DFT results

gas-phase dissociative electron attachment e⁻ + SnMe(NMe2)3 → SnMe(NMe2)2 + NMe2⁻ by r2SCAN-D4//ωB97X-D3(BJ) (remark: not checked against measurements) -> thermodynamic threshold (T = 0 K) 1.69 eV
dissociative electron attachment to gas-phase GeFI yielding GeF⁻ + I by CCSD(T)//ωB97X-D3(BJ) (remark: not checked against measurements) -> thermodynamic threshold (T = 0 K) 1.84 eV
electron-impact fragmentation of SiCl3I gas into the cation SiCl3⁺ and the atomic anion I⁻ by r2SCAN-D4//ωB97X-D3(BJ) (remark: not checked against measurements) -> thermodynamic threshold (T = 0 K) 7.93 eV
gas-phase dissociative electron attachment e⁻ + EtC≡CEt → CH3CH2CC⁻ + C2H5, parent molecule: 3-hexyne by r2SCAN-D4//ωB97X-D3(BJ) (remark: not checked against measurements) -> thermodynamic threshold (T = 0 K) 2.34 eV
gas-phase dissociative ionization e⁻ + TaF4(OtBu) → TaF3(OtBu)⁺ + F + 2 e⁻ by B2GP-PLYP-D3(BJ)//ωB97X-D3(BJ) (remark: not checked against measurements) -> thermodynamic threshold (T = 0 K) 12.33 eV
gas-phase dipolar dissociation e⁻ + PtCl2(CO) → PtCl2⁻ + CO⁺ + e⁻ by CCSD(T)//ωB97X-D3(BJ) (remark: not checked against measurements) -> thermodynamic threshold (T = 0 K) 11.98 eV
gas-phase dissociative electron attachment e⁻ + Mo(C4H6)(CO) → Mo(CO)⁻ + 1,3-C4H6, ligand: butadiene by CCSD(T)//ωB97X-D3(BJ) (remark: not checked against measurements; some of this molecule's thresholds have a large triples correction; a ground state's spin is unsure) -> thermodynamic threshold (T = 0 K) 2.01 eV
gas-phase dissociative ionization e⁻ + Me-amd → CH3NC(CH3)NCH2 + H⁺ + 2 e⁻, parent molecule: the neutral radical of the N,N'-dimethylacetamidinato ligand by ωB97M-V//ωB97X-D3(BJ) (remark: not checked against measurements) -> thermodynamic threshold (T = 0 K) 15.18 eV
the gas-phase dissociative electron attachment e⁻ + TMCTS → C3H13O4Si4 (SMILES C[SiH]1O[SiH]O[SiH](C)O[SiH](C)O1) + CH3⁻, parent molecule: 2,4,6,8-tetramethylcyclotetrasiloxane by ωB97M-V//ωB97X-D3(BJ) (remark: not checked against measurements) -> thermodynamic threshold (T = 0 K) 4.08 eV
gas-phase dissociative ionization e⁻ + InMeF → InMe⁺ + F + 2 e⁻ by CCSD(T)//ωB97X-D3(BJ) (remark: not checked against measurements) -> thermodynamic threshold (T = 0 K) 11.03 eV
the gas-phase dissociative ionization e⁻ + ZnMe(nBu) → ZnMe + nBu⁺ (rearranged) + 2 e⁻ by r2SCAN-D4//ωB97X-D3(BJ) (remark: not checked against measurements) -> thermodynamic threshold (T = 0 K) 9.80 eV
gas-phase dissociative ionization e⁻ + InMe(NEt2) → In(NEt2) + CH3⁺ + 2 e⁻ by PBE0-D3(BJ)//ωB97X-D3(BJ) (remark: not checked against measurements) -> thermodynamic threshold (T = 0 K) 10.76 eV
reaction Si2H5(g) + e⁻ → SiH3SiH(g) + H⁻(g) by PBE0-D3(BJ)//ωB97X-D3(BJ) (remark: not checked against measurements) -> thermodynamic threshold (T = 0 K) 2.52 eV
the gas-phase ion-pair formation e⁻ + EtCHO → CH2CHO⁻ + CH3⁺ + e⁻, parent molecule: propanal by CCSD(T)//ωB97X-D3(BJ) (remark: not checked against measurements) -> thermodynamic threshold (T = 0 K) 11.54 eV
the gas-phase ion-pair formation e⁻ + TeOBr → TeBr⁺ + O⁻ + e⁻ by CCSD(T)//ωB97X-D3(BJ) (remark: not checked against measurements) -> thermodynamic threshold (T = 0 K) 10.83 eV
electron-induced loss of a singly charged iodine cation from gas-phase ScI2 leaving neutral ScI and 2 free electrons by r2SCAN-D4//ωB97X-D3(BJ) (remark: not checked against measurements; includes a large, rough spin-orbit shift; a ground state's spin is unsure) -> thermodynamic threshold (T = 0 K) 13.91 eV